Simulation summary

## splitting of surface-bound CH₂CHCH into surface-bound CH₂CCH and H on the Al/Rh-terminated (110) face of RhAl already carrying 5.9 Al(CH₃) adsorbates per square nanometer, simulation cell of 1.01 nm² in the surface plane
rev-vdW-DF2 results
remark: this method missed its lab check on clean surfaces' barriers; the barrier may be far too high, as the path may not begin at the reactant's lowest pose; the layer rearranges into a higher form than its reference, and a lower one may exist; only an estimate, as no saddle converged
energy of the transition state less that on the clean surface, both relative to the gas: 1.96 eV